Simulation summary

ordered In0.25Al0.75P (P-43m, cubic), Na replacing In, ordered alloy by DD-RSH-CAM → zero-phonon line (ZPL) for electron capture at q = -1 1.36 eV, structural relaxation energy after a defect of charge -1 captures an electron 0.31 eV, ⟨ħω⟩ (e⁻ capture, initial q = -1) 37 meV, lower bound on the HR factor for electron capture at charge -1 8.4, classical barrier for nonradiative electron capture in the -1 charge state 0.86 eV, PL peak position for radiative electron capture by the -1 charge state 1.04 eV